Computed values

## ScGe₂TaO₆ in Fm3̄m
PBEsol results
remark: doubtful
hole mass (harmonic mean over directions): 1.640 m_e